First-principles data

gaseous SiMe3(hfac), name: (hexafluoroacetylacetonato)trimethylsilane
functional: ωB97M-V//ωB97X-D3(BJ)
energy change on geometry relaxation after vertical ionization of the neutral (cation breaks into loosely associated fragments): -1.53 eV
energy of the optimised anion relative to the vertically formed anion: -0.56 eV